## InGaZnO4 in a low-density amorphous state at 5.53 g/cm³, O atom (bonded to 1 In and 2 Ga; to 1 In and 3 Ga without the defect; 3.28 Å from the defect) at interstitial H (charge -1; as a hydroxyl; nearest metals In at 2.5 Å, In at 2.7 Å, Ga at 2.9 Å, In at 3.0 Å and Ga at 3.0 Å)
r2SCAN results
remark: not checked against measurements; a learned potential made the glass; it may ionize in a larger cell; metals trap two of the electrons, and in HSE06 such forms are almost never as stable as charge +1; without the cell's charged background, about 0.2 eV higher per unit of positive charge; with the core hole its sign may differ
O 1s binding energy shift in the initial-state approximation, relative to the O mean in the pristine film: -0.07 eV
O 1s BE shift (initial state only, same atom, defective minus pristine): -0.21 eV